Computed values

| Crystal | Space group | Case | Functional | Result |
|---|---|---|---|---|
| Ba₄AsTe₂Br | I4/mmm | - | r2SCAN+rVV10 | net magnetization 0.00 μ_B/atom |
| Bi₂O(SeO₃)(SeO₄) | C2/c | - | HSE06+D3 | theoretical Eg 4.48 eV |
| CaCoRuSi2 | P4/nmm | - | r²SCAN | density ρ 5.42 g/cm3; energy relative to the most stable decomposition products 129 meV atom⁻¹; cohesive energy (E_coh) 5.03 eV atom⁻¹; DOS at EF 0.69 per eV per atom |
| Mg2PdAu5Zn2Al2 | P-3m1 | (11-20) surface, slab: large | the study of adsorption in BEEF-vdW (on RPBE's structures) | BEEF-vdW ensemble uncertainty in the H adsorption energy 0.15 eV; BEEF-vdW ensemble standard deviation of the CO adsorption energy 0.14 eV; BEEF-vdW ensemble uncertainty in the adsorption energy difference between H and CO 0.14 eV |